HSE predicts that a (010)-oriented surface of Rb₂AgTaS₄ in Fddd, #70 (thickness t = 16.9 Å) has a surface formation energy of 0.20 J/m^2.
GGA-PBEsol gives UFe₄Sn₂ in P4₂/mnm, #136 (remark: doubtful) a magnetic moment of 0.82 μ_B/atom.
TM predicts that the Ir(Si) defect (site 5 of 5) in carborundum in P3m1, #156 (site fraction 1/20) (remark: doubtful: it includes the strain energy of another functional's geometry) has a substitution energy of 4.74 eV.
PBEsol+D3(BJ) gives a (010)-oriented surface of CsGaCl₃ in P1̄, #2 (thickness t = 6.6 Å) (remark: doubtful: it includes the strain energy of another functional's geometry) a surface formation energy of 0.19 J/m^2.
PET-OMat-S (machine-learned potential) predicts that trinickel carbide in P6₃22, #182 has a volume of 9.8 Å³ per atom.
r2SCAN+SOC gives a (101)-oriented surface of Pb₂SSe in P4/nmm, #129 (thickness t = 12.3 Å) (remark: doubtful: this method may have relaxed the cell to another structure than the given one) a surface formation energy of 0.28 J/m^2.
HSE gives the (100) surface of K2HOBr in P21/m (6.3 Å film) an E_vac − E_CBM of 0.89 eV.
r2SCAN+SOC gives the neutral V(Ti) defect in TiWMn₄ in F4̄3m, #216 (24-site supercell) a DOS within ~0.4 eV of EF of 1.248 states/eV per atom.
SevenNet-0 (machine-learned potential) gives P substituting for C (site 2 of 8) in Hf3Ta4NbC8 in Cm (1 in 24) a substitution energy of 0.40 eV.
HSE gives InGa₄As₄Sb in Imm2, #44 an E_f of -0.37 eV atom⁻¹.
DFT-LDA gives a (001)-oriented surface of MgRh₄Se₈ in F4̄3m, #216 (thickness t = 5.2 Å) (remark: doubtful: it includes the strain energy of another functional's geometry) a surface formation energy of 0.50 J/m^2.
HSE06+D3(BJ) predicts that the neutral V(S) defect in HfSnS₂Te₂ in P3̄m1, #164 (24-atom supercell, elemental reference states) (remark: doubtful: it includes the strain energy of another functional's geometry) has a defect formation enthalpy ΔHf of 2.16 eV.
DFT-LDA gives a (100)-oriented surface of KLiS in P4/nmm, #129 (thickness t = 17.1 Å) an E_vac − E_CBM of 1.99 eV.
HSE predicts that the neutral V(Pt) defect (12-fold site) in Pt₅AlSi in P4/mmm, #123 (28-site supercell) has a DOS within ~0.4 eV of EF of 0.289 states/eV per atom.
GGA-PBEsol predicts that Ca₃Ag₂Zn in P4/mmm, #123 has a min. optical phonon freq. at Γ (imag. as negative) of 63.02 1/cm.
AM05 predicts that the (100) surface of LaAuZn2Ge in I4mm (4.2 Å film) has a DOS within ~0.2 eV of EF of 0.708 states/eV per atom.
r²SCAN gives the neutral Cᵢ defect in K₃HfTa₂O₉ in P3̄m1, #164 (45-atom supercell, elemental reference states) (remark: doubtful) a defect formation enthalpy ΔHf of -0.55 eV.
PET-OMat-S (machine-learned potential) gives Co₆Pd₃PtNi₆ in Fmm2, #42 a volume of 12.1 Å³ per atom.
PET-OMat-S (machine-learned potential) predicts that the neutral Rbᵢ defect in RbLaSiC₄N₈ in I4̄, #82 (30-atom supercell, elemental reference states) has a defect formation enthalpy ΔHf of -0.82 eV.
GGA-PBEsol predicts that Pd8Au2Te in C2/m (remark: without LO-TO splitting) has a maximum zone-center phonon frequency (no LO-TO splitting) of 191 1/cm.
HISS predicts that the (110) surface of Cs2Pd3S4 in Fmmm (10.8 Å film) (remark: doubtful: the run may have ended in a false, metastable or unconverged electronic or spin state) has a work function φ of 4.29 eV.
PET-OMAD-S (machine-learned potential) predicts that HfSeH₂ in R3m, #160 has a volume of 11.6 Å³ per atom.
HSE predicts that Tl₂PtBr₄ in P4/mmm, #123 has a hole effective mass (harmonic mean over directions) of 0.553 mₑ.
EV93 predicts that the I(Te) defect (next to 1 Hg, 1 Mg and 2 Zn) in Mg₂HgZnTe₄ in Pm, #6 (site fraction 1/16) has a calculated widest band gap in the vicinity of the Fermi level of 1.156 eV and a calculated occupied-unoccupied gap of 0.000 eV.